Calculated properties

rev-vdW-DF2 gives the surface reaction Al(C2H5)Cl2_ads → Al(C2H5)Cl_ads + Cl_ads on IrAl(110), Al/Ir termination a Al-Cl distance in the transition state (breaking bond) of 2.87 Å, a magnitude of the transition state's imaginary frequency (rigid slab) of 93 cm-1, a net Bader charge on the adsorbate in the transition state of 0.03 e and a zero-point correction to the forward barrier of -0.01 eV.
rev-vdW-DF2 gives the surface reaction AlClI* → AlI* + Cl* on the Al-terminated γ-TiAl(110) surface a Al-Cl distance in the transition state (breaking bond) of 3.42 Å, a magnitude of the transition state's imaginary frequency (rigid slab) of 46 cm-1, a net Bader charge on the adsorbate in the transition state of -1.12 e and a zero-point correction to the forward barrier of -0.01 eV.